Calculated properties

rhombohedral ZnSiAsBi in R3m, #160, S_As, 1/7 substitution by PBEsol -> D(E) averaged from about 0.4 eV below to about 0.4 eV above EF 0.133 states/eV per atom
Al5P2As3 in R3m, (11-20) surface, 8.0 Å film by rSCAN (remark: doubtful: it includes the strain energy of another functional's geometry) -> surface energy σ 0.89 J m-2